Simulation summary

Calculations on PbTiO3 [P2/c, monoclinic] with r²SCAN yield a m_e* (2° from [001]) of 0.69 m_e, a m_e* at 2° from the (100) plane normal of 1.8 m_e and an electron effective mass along [010] of 1.9 m_e.